Simulation summary

Q: What does HSE06 hybrid DFT give for an Al substitutional on Zr in KCuZrSe3 in Cmcm?
A: The trap level Et − Ev (-/0) is 0.00 eV and the trap depth Ec − Et (-/0) is 1.01 eV.

Task: estimate the r2SCAN meta-GGA result for the (110) cubic Laves phase YCo2 surface (YCo termination above Co and, on the other side, Co termination above YCo).
Answer: averaged surface energy E_surf 1.63 J m⁻² and average isotropic surface stress (positive = tensile) 1.1 N/m